Simulation summary

1. OH-terminated amorphous TiO2 (4.1 OH nm⁻²), tetrakis(dimethylamido)hafnium adsorbed on a full inhibitor layer of pyridine (bound by pyridine + H* → C5H6N*; 1.4 per nm²), less one molecule per cell,, in-plane cell area 1.46 nm²: r2SCAN+rVV10 (remark: one patch of a glass that a learned potential made) shortest Hf–O distance between the molecule and the surface (Hf in the molecule, O in the surface) 2.26 Å, shortest N–Ti distance between the molecule and the surface (N in the molecule, Ti in the surface) 2.05 Å, vertical distance of the precursor's Hf above the undisturbed layer's highest heavy atom 1.1 Å, Q_Bader(adsorbate) 0.26 e
2. OH-terminated amorphous HfO2 (6.7 OH nm⁻²), HfI4 adsorbed on a full inhibitor layer of butanethiol (bound by BuSH + OH* → C4H9S* + H2O; 3.3 per nm²), less one molecule per cell,, in-plane cell area 1.19 nm²: r2SCAN+rVV10 (remark: one patch of a glass that a learned potential made) shortest Hf–O distance between the molecule and the surface (Hf in the molecule, O in the surface) 2.09 Å, vertical distance of the precursor's Hf above the undisturbed layer's highest heavy atom 0.2 Å, Q_Bader(adsorbate) 0.00 e
3. amorphous InGaZnO4 with 6.9 OH per nm², tetrakis(dimethylamido)hafnium adsorbed, 1.16 nm² cell: r2SCAN+rVV10 (remark: a lower, reacted state exists; one patch of a glass that a learned potential made; the slab has a lower form) shortest Hf–O distance between the molecule and the surface (Hf in the molecule, O in the surface) 2.17 Å, shortest N–Ga distance between the molecule and the surface (N in the molecule, Ga in the surface) 2.00 Å, shortest N–H distance between the molecule and the surface (N in the molecule, H in the surface) 1.59 Å, largest Hf-N bond stretch on adsorption 10 %, Q_Bader(adsorbate) 0.21 e
4. O-terminated TiN(111) with 1 ML O on the sites of the next N layer and H on 1/3 of the O atoms, HfI4 adsorbed, in-plane cell area 0.93 nm²: r2SCAN+rVV10 shortest Hf–O distance between the molecule and the surface (Hf in the molecule, O in the surface) 2.02 Å, largest Hf-I bond stretch on adsorption 6 %, Q_Bader(adsorbate) 0.09 e